Computed values

At the PBEsol+D3(BJ) level, Rb4HClBr2 (P2/m) (remark: doubtful: it includes the strain energy of another functional's geometry) shows a heat of formation of -1.56 eV atom⁻¹.
According to vdW-DF-cx, Pb2TiF8 (lead titanium fluoride) (C2/m) (remark: doubtful: it includes the strain energy of another functional's geometry) has a heat of formation of -2.92 eV atom⁻¹.
At the DFT-r2SCAN level, WNiP (tungsten nickel phosphide) (P-62m) shows a heat of formation of -0.35 eV atom⁻¹.
According to DFT (LDA), ordered GaP0.25As0.75 (P-4m2) has a heat of formation of -0.34 eV atom⁻¹.